* a Si dangling bond (backed by two N and one O) with P in place of the Si near the interface of SiO2 on Si3N4, 0.7 Å into the amorphous Si3N4 from interface 2: HISS (remark: one site in one model; the same calculation in HSE06 missed its lab check) (0/-1) charge transition level above the a-Si3N4 VBM 3.19 eV